Task: estimate the r²SCAN result for Ti<sub>2</sub>Au in I4/mmm, #139.
Answer: E<sub>f</sub> -0.38 eV atom⁻¹